Calculated properties

r2SCAN+rVV10 predicts that antipolar o-Hf0.5Zr0.5O2 (Pbca) with Ce substituted at 6.25% of the cation sites (epitaxial constraint: polar phase (111), biaxial strain +2%, orientation of lowest energy for this phase, 1 SQS, Hf15Zr15Ce2O64) has a volume/cation of 34.59 Å3 and a mean of the two in-plane normal stresses (positive in tension) of 7.7 GPa.
PBEsol on r2SCAN geometries gives the coherent twin boundary on (111) in BN in F-43m (a rotation twin, under 3% tensile strain along the plane's normal, counting the work against that constant stress) (remark: not checked against measurements) a fault energy per unit area of 30.1 mJ/m².
RPBE on r2SCAN+rVV10 geometries predicts that single Ca atom on unsupported 1H-phase MoS2 monolayer with one substitutional O at an upper-face S site (remark: the same calculation in r2SCAN+rVV10 missed its lab check; may not be converged) has an adsorption energy at the most stable site, relative to the isolated atom (positive = bound) of 1.34 eV, a saddle-point energy for permeation relative to the free atom of 5.01 eV, a ΔE at the most stable site, relative to an adatom on the defect-free sheet of -0.59 eV and an ETS for penetration vs. adatom on the pristine sheet of 5.76 eV.
transition-state theory on PBE0-D3(BJ) on r2SCAN+rVV10 geometries predicts that one HF molecule in H-containing amorphous SiOCN (11 at.% H, simulated as Si40O40N18C10H14) (remark: not checked against measurements; the glass is a bond-switching model; for the intact gas, which may also react with the glass; uncertain by an order of magnitude or more; a real film may be far more permeable; in some cells one of the path's saddles is unconfirmed, so the barrier may be too low, or the gas only turns or shifts at the saddle) has a log₁₀[P/(mol m⁻¹ s⁻¹ Pa⁻¹)] for the dilute gas at 200 °C, 5-cell median of -12.8 and a log₁₀[P/(mol m⁻¹ s⁻¹ Pa⁻¹)] for the dilute gas at 400 °C, 5-cell median of -13.0.